Computed values

| compound | system | method | remark | thermodynamic threshold (T = 0 K) [eV] |
|---|---|---|---|---|
| gas-phase dissociative ionization e⁻ + Ge(dmae)2 → Ge(dmae) + dmae⁺ (rearranged) + 2 e⁻ | dmae: 2-dimethylaminoethoxo | r²SCAN-D4//ωB97X-D3(BJ) | not checked against measurements | 8.80 |